A neutral S atom on N's site in bare GaN(0001)-2×2 surface with Ga adatoms (surface cell area 1.05 nm²) was studied in rev-vdW-DF2//r²SCAN+rVV10 (remark: r2SCAN+rVV10 missed its lab check; may include the trapping of the dopant's carrier; the polar slab has an unscreened field), where its total-energy difference E_2nd layer − E_6th layer equals -1.31 eV and its energy change on moving the atom from the sixth to the fourth layer equals -0.41 eV.